First-principles data

compound  case  method  remark  Bader electron transfer from the defect to the bottom electrode atoms  number of electrons accepted from the defect by the atoms of the top electrode itself, from Bader charge analysis
MFM capacitor at 0 V (ferroelectric: Pca21 Hf0.5Zr0.5O2 (111), both electrodes: Pt (111))  6 cation planes thick, ordered alloy, fcc Pt strained to fit the film, abrupt single-domain model, polarization counted from cubic fluorite, polarized from bottom to top, with one O vacancy just under cation plane 2 from the bottom (by its place in the cubic fluorite), on a site that is threefold in the bulk, one per 45 Å², neutral cell  r2SCAN+rVV10  not checked against measurements; an electrode reconstructed; the defect may be spread over several sites  0.91  0.03